First-principles data

r2SCAN+rVV10//rev-vdW-DF2 predicts that the surface reaction CH₃CH₂CH₂_ads → CH₃CHCH₂_ads + H_ads on RuAl(110), Al/Ru termination (remark: the same calculation in rev-vdW-DF2 missed its lab check; the slab's lower magnetic state isn't used) has an activation energy from the adsorbed reactant of 0.08 eV.

rev-vdW-DF2 predicts that the reaction HCHO* → CH2* + O* on Ir(100) (remark: this method missed its lab check) has an activation energy from the adsorbed reactant of 0.81 eV and an apparent activation energy relative to the gas-phase reactant of -0.67 eV.

RPBE//rev-vdW-DF2 gives the reaction Ru(dmpd)2* → Ru(dmpd)* + dmpd* on Ru(0001) (dmpd: 2,4-dimethylpentadienyl) (remark: the path may rise further; only an estimate, as no saddle converged; the reactant is unbound in this method, so this means little) an activation energy from the adsorbed reactant of 0.36 eV.

RPBE//rev-vdW-DF2 gives the reaction (CH3)3CNH2* → (CH3)3CNH* + H* on Mo(110) precovered with 5.3 Br per nm² (1.12 nm² cell) (remark: the layer rearranges into a higher form than its reference, and a lower one may exist; the reactant is unbound in this method, so this means little) an activation energy from the adsorbed reactant of 1.28 eV.

RPBE//rev-vdW-DF2 predicts that the reaction SiH2I2* → SiHI2* + H* on Si-terminated TaSi2(10-12) precovered with 15.7 F per nm² (1.53 nm² cell) (remark: the surface itself rearranges; it may split as it lands; the layer has a lower arrangement that the search missed; the layer rearranges into a lower form than its reference; the search may have missed a lower arrangement of the layer; may include a further rebuilding of the surface; the reactant is unbound in this method, so this means little) has an activation energy from the adsorbed reactant of 1.61 eV.

RPBE//rev-vdW-DF2 gives the surface reaction CH₂CCH₂_ads → CH₂CCH_ads + H_ads on HfN(100), Hf/N termination an activation energy from the adsorbed reactant of 1.20 eV and an apparent activation energy relative to the gas-phase reactant of -0.05 eV.

r2SCAN+rVV10//rev-vdW-DF2 gives the reaction CHC(O)CHCC* → CCCHC(C)O* + H* on Rh(100) (remark: the same calculation in rev-vdW-DF2 missed its lab check) an activation energy from the adsorbed reactant of 0.73 eV.

RPBE//rev-vdW-DF2 gives the elementary step OH* → H* + O* over the Si-terminated (210) surface of HfSi (cell axes b < c < a) an activation energy from the adsorbed reactant of 1.38 eV.

RPBE//rev-vdW-DF2 gives cleavage of SiH₃Cl* into SiH₂Cl* + H* on a CoSi₂(111) slab terminated by Si and pre-covered by 6.3 CH₂CHCH₂ per nm² (A = 1.12 nm²) (remark: the surface itself rearranges; the barrier may be too high, as the path starts above the reactants' lowest state; the layer rearranges into a higher form than its reference, and a lower one may exist; the search may have missed a lower arrangement of the layer; a lower path may have been missed; DFT didn't follow the whole path; the reactant is unbound in this method, so this means little) an activation energy from the adsorbed reactant of 2.76 eV.

r2SCAN+rVV10//rev-vdW-DF2 predicts that the SiH₃N(CH₃)₂* → SiH₂N(CH₃)₂* + H* step on CsCl-type RuSi(110) with Ru/Si termination and a N(CH₃)₂ precoverage of 4.1 nm⁻² (A = 0.97 nm²) (remark: the same calculation in rev-vdW-DF2 missed its lab check on clean surfaces' barriers; the surface itself rearranges; the layer rearranges into a higher form than its reference, and a lower one may exist; a pose with a barely broken bond is lower; an adsorbed state may be short-lived; an earlier saddle may be higher) has an activation energy from the adsorbed reactant of 0.21 eV.

optB88-vdW//rev-vdW-DF2 predicts that the reaction Si3H8* → SiH3SiHSiH3* + H* on Si-terminated Mo3Si(110) precovered with 8.9 Si per nm² (1.35 nm² cell) (remark: the same calculation in rev-vdW-DF2 missed its lab check on clean surfaces' barriers; the barrier may be too low, as DFT didn't follow the whole path) has an activation energy from the adsorbed reactant of 0.45 eV, a reverse activation energy relative to the separately adsorbed products of 1.36 eV and an apparent activation energy relative to the gas-phase reactant of -0.26 eV.

rev-vdW-DF2 gives the reaction CH3CHNCH3* → CH3CNCH3* + H* on Ni/Si-terminated NiSi(010) (axes b < a < c) (remark: this method missed its lab check) an activation energy from the adsorbed reactant of 0.73 eV and an apparent activation energy relative to the gas-phase reactant of -1.49 eV.

r2SCAN+rVV10//rev-vdW-DF2 predicts that cleavage of CH₃CH* into CH₃C* + H* on a D0₂₃ ZrAl₃(110) slab terminated by Al (remark: the same calculation in rev-vdW-DF2 missed its lab check) has an activation energy from the adsorbed reactant of 1.23 eV.

RPBE//rev-vdW-DF2 gives H scission step AlH₂(N(CH₃)₂)* → AlH(N(CH₃)₂)* + H* on the Al termination of NiAl(100) an activation energy from the adsorbed reactant of 0.37 eV and an apparent activation energy relative to the gas-phase reactant of -1.68 eV.

optB88-vdW//rev-vdW-DF2 gives the reaction CH3NH2* → CH2NH2* + H* on Si/Ti-terminated Ti5Si3(0001) (remark: the same calculation in rev-vdW-DF2 missed its lab check; the program warned about an electronic state) an activation energy from the adsorbed reactant of 0.62 eV and an apparent activation energy relative to the gas-phase reactant of -0.82 eV.

r2SCAN+rVV10//rev-vdW-DF2 gives cyclo[CCHCHCHCH]* → cyclo[CCCHCHCH]* + H* on the Al/Cu-terminated η2-CuAl(001) surface (axes b < c < a) (remark: the same calculation in rev-vdW-DF2 missed its lab check) an activation energy from the adsorbed reactant of 1.67 eV.

RPBE//rev-vdW-DF2 gives AlH(CH₃)₂* → Al(CH₃)₂* + H* on I-precovered Al/Sc-terminated Al₃Sc(111) (5.2 I/nm²) (A = 1.16 nm²) (remark: an adsorbed state may be short-lived) an activation energy from the adsorbed reactant of 0.13 eV.

optB88-vdW//rev-vdW-DF2 gives the elementary step AlI₃* → AlI₂* + I* on the Al-terminated (001) surface of θ-phase CuAl₂ at a preadsorbed Cl coverage of 8.2 nm⁻² (A = 1.46 nm²) (remark: the same calculation in rev-vdW-DF2 missed its lab check on clean surfaces' barriers; the surface itself rearranges; the layer rearranges into a higher form than its reference, and a lower one may exist) an activation energy from the adsorbed reactant of 0.98 eV.